[harmonic transition-state theory on optB88-vdW//rev-vdW-DF2] NH3* → NH2* + H* on Cp-precovered Ru(0001) (1.3 Cp/nm²), simulation cell of 1.59 nm² in the surface plane (remark: the same calculation in rev-vdW-DF2 missed its lab check on clean surfaces' barriers): log₁₀ of the forward rate constant k_f (s⁻¹) at 200 °C = 2.2, log₁₀ of the forward rate constant k_f (s⁻¹) at 300 °C = 4.1, log₁₀ of the forward rate constant k_f (s⁻¹) at 400 °C = 5.4, log10 of the reverse reaction rate per site in s⁻¹ at unit coverages and 300 °C = 1.7